Computed values

PBE0-D3(BJ)//ωB97X-D3(BJ) predicts that the gas-phase DEA reaction GeF2(NH2) + e⁻ → GeF(NH2)⁻ + F (remark: not checked against measurements) has a 0 K thermochemical limit for the reaction of 2.94 eV.

PBE0-D3(BJ)//ωB97X-D3(BJ) gives the dissociative (e,2e) reaction of gas-phase SiClBr2I leading to neutral SiClBrI and the Br⁺ ion (remark: not checked against measurements) a 0 K thermochemical limit for the reaction of 15.42 eV.